Calculated properties

Crystal; Symmetry; System; Functional; Result
BN (boron nitride); F-43m, No. 216; Fe on the B site, neutral charge state, spin magnetic moment 5 μB; r2SCAN; "radial distance R of the 4 nearest N atoms from Fe 1.81 Å; stretching force constant between iron and each of its 4 nearest nitrogen atoms 22.1 eV/Å²"
AlN (aluminium nitride); -; Fe on the Al site, q = +1, 4 unpaired spins; HSE06; "distance between Fe and its nearest N neighbour 1.90 Å; radial force constant of the shortest Fe–N pair 5.7 eV/Å²; distance from Fe to each of its 2nd to 4th closest N neighbours 1.91 Å; radial force constant kr between Fe and each of the 2nd to 4th closest neighbouring N atoms 9.6 eV/Å²"
GaN (gallium mononitride); -; Fe on the Ga site, neutral charge state, spin magnetic moment 5 μB; PBEsol; "radial distance R of the 4 nearest N atoms from Fe 1.96 Å; stretching force constant between iron and each of its 4 nearest nitrogen atoms 7.7 eV/Å²"
β-trisilicon tetranitride; -; Fe on the Si site, q = -2, 4 unpaired spins; r2SCAN; "radial distance R of the 2 nearest N atoms from Fe 1.94 Å; stretching force constant between iron and each of its 2 nearest nitrogen atoms 9.1 eV/Å²; separation between iron and its 3rd closest neighbouring nitrogen atom 1.94 Å; Fe–N stretching force constant for the 3rd nearest N atom 10.1 eV/Å²; d(Fe–N) for the 4th nearest N atom 1.96 Å; bond-stretching force constant k between Fe and its 4th closest N atom 8.3 eV/Å²"